{"compound": "ordered Hf0.5Ti1.5Pd", "space_group": "P4mm, no. 99", "method": "r²SCAN", "DOS at the Fermi level (SOC included) [per eV per atom]": 0.62}
{"compound": "As1 Ge2 Nb5", "space_group": "I4/mcm, no. 140", "method": "r²SCAN", "imaginary part of the interband dielectric function at 0.5 eV": 80, "imaginary part of the interband dielectric function at 0.75 eV": 51, "imaginary part of the interband dielectric function at 1 eV": 33, "imaginary part of the interband dielectric function at 1.25 eV": 25, "imaginary part of the interband dielectric function at 1.5 eV": 20, "imaginary part of the interband dielectric function at 2 eV": 18}